compound	space group	functional	result	experimental value
rhombohedral LaGaO3	R-3c	r2SCAN	high-frequency dielectric constant 4.64; wavenumber of the lowest optical phonon at the Γ point 49 cm-1; top of the phonon spectrum at Γ with the LO–TO correction applied 712 cm-1; average frequency of the IR-active modes 159 cm-1	-
orthorhombic ScAsO$_3$	No. 62	r2SCAN	high-frequency dielectric constant 4.91; wavenumber of the lowest optical phonon at the Γ point 100 cm-1; top of the phonon spectrum at Γ with the LO–TO correction applied 763 cm-1; average frequency of the IR-active modes 249 cm-1	-
triclinic bismuth triazide (Bi(N$_3$)$_3$)	No. 2	r2SCANh	high-frequency dielectric constant 3.93; wavenumber of the lowest optical phonon at the Γ point 59 cm-1; top of the phonon spectrum at Γ with the LO–TO correction applied 2259 cm-1	-
orthorhombic ScAl$_3$N$_4$	No. 38	r2SCAN	high-frequency dielectric constant 4.92; wavenumber of the lowest optical phonon at the Γ point 182 cm-1; top of the phonon spectrum at Γ with the LO–TO correction applied 852 cm-1	-
hexagonal ZnMoN$_2$	No. 186	r2SCANh	high-frequency dielectric constant 12.18; wavenumber of the lowest optical phonon at the Γ point 55 cm-1; top of the phonon spectrum at Γ with the LO–TO correction applied 894 cm-1	-
rhombohedral Bi$_2$TeS$_2$	No. 160	r2SCAN	high-frequency dielectric constant 14.98	-
cubic spinel germanium(IV) nitride	-	r2SCAN	high-frequency dielectric constant 6.31; wavenumber of the lowest optical phonon at the Γ point 155 cm-1; top of the phonon spectrum at Γ with the LO–TO correction applied 853 cm-1; average frequency of the IR-active modes 497 cm-1	-
orthorhombic lithium metasilicate (Li$_2$SiO$_3$)	No. 36	HSE06	high-frequency dielectric constant 2.51; wavenumber of the lowest optical phonon at the Γ point 210 cm-1; top of the phonon spectrum at Γ with the LO–TO correction applied 1153 cm-1	-
tetragonal sodium tantalum oxide	-	r2SCAN	high-frequency dielectric constant 4.73; wavenumber of the lowest optical phonon at the Γ point -17 cm-1; top of the phonon spectrum at Γ with the LO–TO correction applied 921 cm-1	-
c-boron nitride	-	r2SCAN	high-frequency dielectric constant 4.46; wavenumber of the lowest optical phonon at the Γ point 1041 cm-1; top of the phonon spectrum at Γ with the LO–TO correction applied 1299 cm-1	electronic permittivity = 4.5 (zincblende)
rhombohedral ZnGaPS	No. 160	r2SCANh	high-frequency dielectric constant 6.93; wavenumber of the lowest optical phonon at the Γ point 62 cm-1; top of the phonon spectrum at Γ with the LO–TO correction applied 409 cm-1	-
Zn3MnS4	P3m1	HSE06, on the structure from r2SCAN+rVV10	high-frequency dielectric constant 5.13	-
hexagonal InAl$_3$Te$_4$	No. 186	HSEsol	high-frequency dielectric constant 7.23; wavenumber of the lowest optical phonon at the Γ point 9 cm-1; top of the phonon spectrum at Γ with the LO–TO correction applied 439 cm-1	-
kesterite Ag₂ZnGeS₄	I4̄	HSEsol	high-frequency dielectric constant 6.03; wavenumber of the lowest optical phonon at the Γ point 37 cm-1; top of the phonon spectrum at Γ with the LO–TO correction applied 416 cm-1; largest principal static dielectric constant 8.5	-
SrSn(AsO4)2	C2/m	HSE06	high-frequency dielectric constant 2.90; wavenumber of the lowest optical phonon at the Γ point -23 cm-1; top of the phonon spectrum at Γ with the LO–TO correction applied 975 cm-1	-
Be2Sn2As3P	C2	r2SCANh	high-frequency dielectric constant 10.36; wavenumber of the lowest optical phonon at the Γ point 90 cm-1; top of the phonon spectrum at Γ with the LO–TO correction applied 560 cm-1	-
post-titanite CaGe$_2$O$_5$	-	r2SCANh	high-frequency dielectric constant 3.50; wavenumber of the lowest optical phonon at the Γ point 125 cm-1; top of the phonon spectrum at Γ with the LO–TO correction applied 811 cm-1	-
orthorhombic RbCuO$_2$	No. 63	r2SCAN	high-frequency dielectric constant 3.59; wavenumber of the lowest optical phonon at the Γ point 73 cm-1; top of the phonon spectrum at Γ with the LO–TO correction applied 705 cm-1; lowest polar phonon frequency 73 cm-1; zero-frequency birefringence 1.044	-
monoclinic lithium orthoantimonate (Li$_3$SbO$_4$)	No. 13	r2SCANh	high-frequency dielectric constant 3.17; wavenumber of the lowest optical phonon at the Γ point 137 cm-1; top of the phonon spectrum at Γ with the LO–TO correction applied 780 cm-1	-
orthorhombic ZnFeRhO$_4$	No. 74	HSE06, on the structure from r2SCAN+U	high-frequency dielectric constant 5.23	-
double perovskite Ca$_2$ScNbO$_6$	-	HSE06	high-frequency dielectric constant 4.19; wavenumber of the lowest optical phonon at the Γ point 111 cm-1; top of the phonon spectrum at Γ with the LO–TO correction applied 810 cm-1	-
monoclinic SrMg$_3$GeN$_4$	No. 8	r2SCANh	high-frequency dielectric constant 4.95; wavenumber of the lowest optical phonon at the Γ point 96 cm-1; top of the phonon spectrum at Γ with the LO–TO correction applied 806 cm-1	-
orthorhombic indium monosulfide	-	HSEsol	high-frequency dielectric constant 7.88; wavenumber of the lowest optical phonon at the Γ point 43 cm-1; top of the phonon spectrum at Γ with the LO–TO correction applied 348 cm-1	-
tetragonal Tl$_2$SeBr$_4$Cl$_2$	No. 139	HSEsol	high-frequency dielectric constant 5.11; wavenumber of the lowest optical phonon at the Γ point -26 cm-1; top of the phonon spectrum at Γ with the LO–TO correction applied 309 cm-1	-
monoclinic Lu$_2$NiMnO$_6$	No. 14	HSE06, on the structure from r2SCAN+U	high-frequency dielectric constant 5.30	-
rhombohedral Bi$_6$MoO$_{12}$	No. 148	r2SCANh	high-frequency dielectric constant 6.02; wavenumber of the lowest optical phonon at the Γ point 55 cm-1; top of the phonon spectrum at Γ with the LO–TO correction applied 798 cm-1	-
Bi24O33(AsO4)2	P222	r2SCAN	high-frequency dielectric constant 5.50; lowest optical phonon frequency 22 cm-1; top of the phonon spectrum at Γ with the LO–TO correction applied 784 cm-1	-
Ba2HgI6	P21/c	r2SCAN	high-frequency dielectric constant 4.59	-
orthorhombic perovskite scandium aluminate	-	PBE0	high-frequency dielectric constant 3.86; wavenumber of the lowest optical phonon at the Γ point 147 cm-1; top of the phonon spectrum at Γ with the LO–TO correction applied 826 cm-1	-
trigonal CdSb$_2$O$_6$	No. 162	HSE06	high-frequency dielectric constant 3.60; wavenumber of the lowest optical phonon at the Γ point 117 cm-1; top of the phonon spectrum at Γ with the LO–TO correction applied 717 cm-1	-
Y3WO7	Cmcm	HSE06, on the structure from r2SCAN+U+rVV10	high-frequency dielectric constant 4.21	-
rhombohedral Ba$_2$BiNbO$_6$	No. 148	r2SCANh	high-frequency dielectric constant 5.18; wavenumber of the lowest optical phonon at the Γ point 22 cm-1; top of the phonon spectrum at Γ with the LO–TO correction applied 769 cm-1	-